Computed values

anticotunnite Li2O, -3% (100) biaxial strain by DFT-PBEsol => m_e* 0.85 m_e
C2I4O2Pt2 (C2/c), +0.8% biaxial strain in the (010) plane by rVV10 (remark: doubtful) => m_e* 1.40 m_e
silver zirconium fluoride Ag7Zr6F31 (R-3), uniaxially strained by -1% along [11-20] by DFT-HSE06 => m_e* 0.73 m_e
chalcopyrite AgAlS2 (I-42d), +3% shear strain between [110] and [001] by DFT-HSE06 => m_e* 0.24 m_e
rubidium thallium scandium sulfide RbTlSc2S4 (P-6m2) by DFT-PBEsol => m_e* 0.78 m_e
strontium lanthanum tantalum oxide Sr2LaTaO6 (C2/m), -2% (001) biaxial strain by DFT-PBEsol => m_e* 0.73 m_e
Zn3SSeTe (Imm2), +3% uniaxial strain along [010] by DFT-r2SCAN => m_e* 0.14 m_e
Kr (Fm-3m), at 6 GPa by HSE06+D3 => m_e* 0.36 m_e [measured: Kr (solid, Fm-3m) at ambient pressure: electron mass = 0.5 m_e (from Wannier series of methyl iodide impurity, impurity absorption spectra)]
CsCdCoH6 (P312), at 6 GPa by AM05 => m_e* 0.84 m_e
Zr3Pt2NiGe3 (P3m1), -1% biaxial strain in the (11-20) plane by DFT-PBEsol (remark: doubtful) => m_e* 1.18 m_e
AsNO (Cc), using the PNO cell parameters by mTASK => m_e* 0.56 m_e
ordered FrBr0.2Cl0.2I0.6 (P1), P1 ordered phase, 40% dissimilar pairs by DFT-PBEsol => m_e* 0.31 m_e
B2Se3 (P3121) by DFT-r2SCAN (remark: doubtful) => m_e* 1.46 m_e
HfSn2SiO8 (Pmmm) by r2SCAN-L => m_e* 0.31 m_e
pyrite-type SiN2, +2.4% (001) biaxial strain by GFN1-xTB (tight binding) (remark: doubtful) => m_e* 1.91 m_e
C3H6O (P21/c), pressurized to 3 GPa by r2SCAN+D3(BJ) (remark: doubtful) => m_e* 2.71 m_e